DFT results

Compound & Symmetry & Functional & Spin-orbit split-off energy ΔSO (r2SCAN) [eV] & VB-edge spin splitting Δv from r2SCAN [meV] & Coefficient of the k-linear term in the valence-band-edge spin splitting calculated with r2SCAN [eV Å] & Rashba character of the spin texture around the valence band maximum in r²SCAN [%] & Conduction-band-edge spin splitting calculated with r²SCAN [meV] \\
\hline
anti-Ruddlesden-Popper Ca4Sb2O & I4/mmm & r2SCAN with spin-orbit coupling & 0.557 & 0.000 & 0.00 & 0.00 & 0.000 \\